First-principles data

## triclinic C6H8O4 (space group P-1)
r²SCAN+rVV10 results
C 2p orbital occupancy per atom: 2.6
C 2p-band center vs. VBM (occupied states): -4.39 eV
H 1s orbital occupancy per atom: 0.7
H 1s-band center vs. VBM (occupied states): -4.74 eV
O 2p orbital occupancy per atom: 4.4
O 2p-band center vs. VBM (occupied states): -3.01 eV

## TiP2 (space group Pnma)
r2SCAN meta-GGA results
elastic constant C44: 62.5 GPa
elastic constant C55: 110 GPa
elastic constant C66: 107 GPa

## monoclinic AgIn(SO4)2 (space group C2/m)
r2SCAN meta-GGA results
m*_h (13° off [101]): 4.6 mₑ
effective hole mass parallel to b: 4.9 mₑ
m*_h (19° off [10−1]): 33 mₑ

## orthorhombic Mg2Rh5Si3 (space group Cmc21)
r2SCAN meta-GGA results
Rh 4d orbital occupancy per atom: 8.5
band center ε_4d − E_F of occupied Rh states: -3.05 eV
Si 3p orbital occupancy per atom: 2.9
band center ε_3p − E_F of occupied Si states: -4.47 eV

## rhombohedral Sr4N2HI (space group R-3m)
r2SCAN meta-GGA results
m_e*: 0.84 mₑ

## CoNi2 (space group C2/m)
r2SCAN meta-GGA results
V/N: 10.7 Å³/atom

## monoclinic LiTl2TiBr6 (space group C2/m)
r²SCAN+U+rVV10 results
m_e*: 4.60 mₑ

## monoclinic Y3CoPd (space group P21/m)
r2SCAN meta-GGA results
net spin moment: 0.00 μ_B/atom

## monoclinic Ca2Sb2S5 (space group P21/c)
r²SCAN+rVV10 results
elastic constant C46: -3.8 GPa

## cubic Rb2LiYCl6 (space group Fm-3m)
r²SCAN+rVV10 results
m_e*: 1.80 mₑ

## rhombohedral CeNi(BO3)2 (space group R-3)
r²SCAN+U shifted to the HSE06 gap results
direct absorption onset at α = 1 μm⁻¹: 3.04 eV
calculated absorption threshold measured from the band-gap energy: 0.08 eV
direct absorption onset at α = 10 μm⁻¹: 3.32 eV
α_dir(589 nm): 0.00 per μm
ideal solar cell efficiency η (thickness L = 0.5 μm, direct absorption): 4.1 %

## Cs3RbTe2 (space group P-4m2)
r²SCAN+rVV10 results
in-plane (ab) electron effective mass: 0.33 mₑ
electron m* (∥ c): 0.34 mₑ